DFT results

RhIr₃La₂Ge₄ (No. 115) (at 5 GPa) was studied in DFT (PBEsol), where its volume per atom equals 18 Å³/atom.
Within PET-OMat-S (machine-learned potential), Nb2RuCo3 (R-3m) is found to have a volume per atom of 13 Å³/atom.
Zr₂WNbS₈ (No. 156) was studied in HSE06+D3(BJ), where its volume per atom equals 19 Å³/atom.
Within vdW-DF3-opt1, Sn₂In (No. 139) is found to have a volume per atom of 27 Å³/atom.
Within DFT (PBEsol), Fe4Pt3Co (C2/m) is found to have a volume per atom of 13 Å³/atom.
MoWNb (No. 12) (at 8 GPa) was studied in r2SCAN meta-GGA, where its volume per atom equals 16 Å³/atom.
Sr₃PSb (No. 59) was studied in PET-OMAD-S (machine-learned potential), where its volume per atom equals 33 Å³/atom.
ordered RhIn₀.₂₅Al₀.₇₅ (No. 123) (-2% biaxial strain in the (001) plane) was studied in DFT (PBEsol), where its volume per atom equals 14 Å³/atom.